[PBEsol] SrPdP (P6₃/mmc, hexagonal): density of states N(E) averaged over approximately EF ± 0.2 eV = 0.583 states/eV per atom, Voigt–Reuss–Hill shear modulus = 36.65 GPa, Hill Young's modulus EH = 95.86 GPa, elastic stiffness constant C11 = 164.2 GPa, elastic stiffness constant C12 = 95.13 GPa, elastic stiffness constant C13 = 40.93 GPa
[r2SCAN] Nb5Ag (Cmmm), -1.5% uniaxial strain along [100]: density of states N(E) averaged over approximately EF ± 0.2 eV = 0.936 states/eV per atom, E_strain = 1.723 meV per atom, longitudinal stress in uniaxial tension (+) or compression (−) = -2.018 GPa
[BEEF-vdW] Sc4Pt3 (R-3m): density of states N(E) averaged over approximately EF ± 0.2 eV = 0.675 states/eV per atom
[r²SCAN+D4] HgMg4S5 (I-4m2) (remark: without LO-TO splitting): highest optical phonon frequency at Γ = 408 1/cm
[LDA] RbBiO2 (C2/c): E_f = -1.42 eV atom⁻¹
[PET-MAD-S 1.6 (machine-learned potential)] Au₂CdSiS₃Te (Cm, monoclinic): lowest optical phonon frequency at Γ (imaginary shown as negative) = 37.74 1/cm
[HISS] Hf₄PtRh (P4/mmm, tetragonal): density of states N(E) averaged over approximately EF ± 0.2 eV = 0.581 states/eV per atom
[LDA] KTe (Pbam, orthorhombic), (001) plane strained biaxially by -1.6%: E_strain = 2.205 meV per atom, direction-averaged in-plane stress σip (positive for tension) = -0.702 GPa
[r2SCAN] PdAuCuIn (F222, orthorhombic): atomic volume = 16.0 Å3/atom
[PBEsol] MgZnGeSe₄ (I-4, tetragonal): average electron effective mass = 0.22 m0
[LDA] Sc₆BCSn₂ (Fm-3m, cubic): aggregate shear-wave velocity VS = 4.185 km s⁻¹, Debye characteristic temperature from elastic data = 522.9 K
[HSE06] NaZrO3 (C2/m): atomic volume = 13.3 Å3/atom
[OFR2] WNi₃ (Pm-3m, cubic): atomic volume = 11.7 Å3/atom
[HSE06] Cs2Na2HgAs2 (R-3m): atomic volume = 39.0 Å3/atom
[MACE-MPA-0 (machine-learned potential)] Ta₂MoAu (Fm-3m, cubic): atomic volume = 17.0 Å3/atom
[r2SCAN] Ba₂Cd₂Au₄ZnAg (C222, orthorhombic): a-axis lattice constant = 6.336 Å, b-axis length = 12.38 Å, unit-cell parameter c = 6.295 Å, mass per unit volume = 9.822 g cm⁻³, mean nearest-neighbour distance = 2.877 Å
[HSE06] PtCoNi₂Si₂ (P4mm, tetragonal): K0 = 230 GPa
[PBEsol] CaAuZn₂Si (I4mm, tetragonal): atomic volume = 18.3 Å3/atom
[r²SCAN+D3(BJ)] Al4BiSb3 (I4mm): atomic volume = 28.0 Å3/atom
[HSE06] Fe4Ir (I4/m), +2% uniaxial strain along [110]: atomic volume = 13.0 Å3/atom
[rev-vdW-DF2] W5S6Se4 (Cm) (remark: doubtful: it includes the strain energy of another functional's geometry): E_f = -0.81 eV atom⁻¹
[LDA] ordered Sn₀.₂₅Si₀.₇₅ (P-6m2, hexagonal), using the GeSi₃ cell parameters: density of states N(E) averaged over approximately EF ± 0.2 eV = 0.132 states/eV per atom
[PBEsol] WCoPt (Imm2, orthorhombic), +2% [010] uniaxial strain, lateral dimensions fixed (remark: without LO-TO splitting): highest optical phonon frequency at Γ = 224 1/cm
[HISS] Ag2CdTiS2Te2 (Fmm2): atomic volume = 27.5 Å3/atom
[HSE06] Hf₃In₂Al (P4/mmm, tetragonal): E_f = -0.29 eV atom⁻¹
[HSEsol] AuLi₂PSe₄ (I-42m, tetragonal): hole conductivity effective mass (directional harmonic mean) = 0.947 m0
[HSE06] W₁₀CuAg (Immm, orthorhombic): E_f = 0.44 eV atom⁻¹
[TM] In₃BP₄ (P-4m2, tetragonal) (remark: doubtful: the gap is so narrow that the bands may be inverted): average electron effective mass = 0.27 m0
[r2SCAN] ordered Cs₀.₂₅Rb₀.₂₅K₀.₅I (P2/m, monoclinic): atomic volume = 49.6 Å3/atom
[r2SCAN] ilmenite-type ZnTiO₃ (R-3, rhombohedral), (0001) plane strained biaxially by +1.2% (remark: without LO-TO splitting): highest optical phonon frequency at Γ = 689 1/cm
[SCAN+rVV10] MgCd2STe2 (Cm) (remark: doubtful): hole conductivity effective mass (directional harmonic mean) = 0.317 m0
[rVV10] GeSbSe₃ (R3m, rhombohedral), using the GeSbTe₃ cell parameters: density of states N(E) averaged over approximately EF ± 0.2 eV = 0.982 states/eV per atom